Formula	Space group	Theory	Atomic volume [A^3/atom]
ScC2	P6/mmm	PBEsol	8.2